Calculated properties

indium vanadate-I, substitutional Ti impurity at the In site (Ti_In) (site 2 of 2), 1 in 4 / PBEsol+SOC / total magnetic moment per cell: 0.998 Bohr magnetons / largest local magnetic moment (spin contribution): 0.712 Bohr magnetons / largest orbital moment magnitude on any atom: 0.035 Bohr magnetons